## amorphous InZnO_x (In/Zn = 5/1), O atom (bonded to 3 In and 1 Zn; 3.29 Å from the defect) at an O vacancy (charge +2; the missing O was bonded to 4 In; nearest metals In at 2.3 Å, In at 2.7 Å, In at 2.7 Å, In at 2.8 Å and In at 3.4 Å)
LAK on r2SCAN geometries results
remark: such values missed their lab check; a learned potential made the glass
quadrupole coupling C_Q of ¹⁷O: 3.31 MHz